DFT results

Task: estimate the RPBE result for interstitial N at the metastable form of the coincidence interface of IrAl(110) with O-terminated α-quartz SiO2(0001) (one solute atom per 1.27 nm², matched at 10:6 surface cells, rotated by 0°, SiO2 strained by 1.4% and -0.6%) (remark: the same calculation in r2SCAN missed its lab check; an idealized interface, with no sites tried inside the SiO2; the partner has distorted; the clean interface may be only metastable; the conductor would break within itself first; the fracture surfaces are metastable; the bare oxygen-rich face may have a lower form).
Answer: free-surface minus interface segregation energy per solute atom (Rice-Wang, negative = embrittling), with the solute on the IrAl fracture surface -0.52 eV